formula	symmetry	case	theory	remark	avg. phonon-defect scattering rate (ΔIFC only, f = 2 THz) [ns⁻¹]	avg. phonon-defect scattering rate (ΔIFC only, f = 3 THz) [ns⁻¹]	avg. phonon-defect scattering rate (ΔIFC only, f = 4 THz) [ns⁻¹]	avg. phonon-defect scattering rate (ΔIFC only, f = 6 THz) [ns⁻¹]	avg. phonon-defect scattering rate (ΔIFC only, f = 8 THz) [ns⁻¹]	avg. phonon-defect scattering rate (ΔIFC only, f = 12 THz) [ns⁻¹]
4H-silicon carbide	P63mc, hexagonal	Fe_Si defect, 4H structure, h site of the Si sublattice, 1 × 10^20 charge-neutral defects per cm³	HSE06 (partly with r2SCAN force constants) + T-matrix and Boltzmann transport	the same calculation in r2SCAN missed its lab check; from a small supercell, whose images affect the defect strongly	0.038	0.19	0.60	3.0	15	26